According to HSE12+SOC, VIr5 (100) (space group Cmmm) (film thickness 5.7 Å) has a vacuum work function of 5.11 eV.

At the GGA-PBEsol level, a neutral Te vacancy (3-fold site) in Ba2NiTe4O10Cl2 (space group P-1) (38-atom cell) shows a net spin magnetization integrated over the cell of 2 Bohr magnetons and a max. atomic spin moment m_s of 0.682 Bohr magnetons.

According to MS0, V3Cr3Ge2 (space group R32) has a density of electronic states g(E) within roughly 0.4 eV on either side of the Fermi level of 0.546 states/eV per atom.

At the GGA-PBEsol level, La substituting for Eu in EuMg2Sb2 (space group P-3m1) (1 in 6) shows a spin polarization ratio near the Fermi energy of 87.43 %, a net spin magnetization integrated over the cell of 35.33 Bohr magnetons and a max. atomic spin moment m_s of 6.844 Bohr magnetons.